DFT results

DFT (PBEsol) gives interstitial He at the dislocation whose line lies at 60° to its 1/2⟨110⟩ Burgers vector in Ir (Fm-3m) (1/2⟨110⟩(111) slip system, dislocation line along ⟨110⟩, one defect every 8.1 Å along the dislocation) a distance from He to its nearest atom (at the core) of 1.86 Å, a Löwdin charge of He (at the core) of 0.12 e, a distance of its best site from the core's centre of 5.2 Å and an excess Voronoi volume of its best site in the clean core of 5.2 %.
r2SCAN meta-GGA predicts that He_i at a (110) anti-phase boundary (APB) in AlAs (F-43m) (after in-plane rigid-body translation from the ideal configuration, in the 0 charge state) has a distance from He to its nearest atom (on the lowest site in the fault) of 2.453 Å, a distance from He to its nearest atom (far from the fault) of 2.506 Å and a relaxation volume (far from the fault) of 3.9 Å³.